{"formula": "MgGeTi2O6", "case": "2D sheet", "xc": "DFT-PBE", "remark": "doubtful: it includes the strain energy of another functional's geometry", "E_mix (reference: GeTiO3 and MgTiO3 sheets of the same type) [meV per atom]": -33.05}